Simulation summary

Calculations on triclinic Cu2HgI5 (P1) with r²SCAN+U+rVV10 yield a total DOS at the Fermi energy calculated with SOC of 0.48 per eV per atom.
Calculations on tetragonal ordered Zr2Sn0.5Ge0.5 (P4/mcc) with r2SCAN yield a total DOS at the Fermi energy calculated with SOC of 0.48 per eV per atom.